DFT results

Within MEAM (force field), a neutral Ti interstitial in hexagonal close-packed titanium (36-atom cell, μ$_i$ = μ$_i$(pure element)) is found to have a ΔE$_f$ of 4.95 eV.